Calculations on H<sub>i</sub> in Ti<sub>2</sub>N (dititanium nitride) in P4<sub>2</sub>/mnm, tetragonal (1 bar H<sub>2</sub> atmosphere, in the absence of compound formation) with RPBE on rescaled r2SCAN geometries (remark: not checked against measurements) yield a base-10 logarithm of the solid solubility of hydrogen at 800 °C in atoms per matrix atom of -2.4. Calculations on H<sub>i</sub> in TiB<sub>2</sub> (titanium diboride) in P6/mmm, hexagonal (1 bar H<sub>2</sub> atmosphere, in the absence of compound formation) with r2SCAN meta-GGA (remark: not checked against measurements) yield a base-10 logarithm of the solid solubility of hydrogen at 100 °C in atoms per matrix atom of -25.0, a base-10 logarithm of the solid solubility of hydrogen at 400 °C in atoms per matrix atom of -15.4 and a base-10 logarithm of the solid solubility of hydrogen at 800 °C in atoms per matrix atom of -11.0.